When trigonal RbLiPaBr₆ (rubidium lithium protactinium bromide) (space group P3̄1c, no. 163) is calculated with r2SCAN+rVV10, the magnetisation is 0.036 T.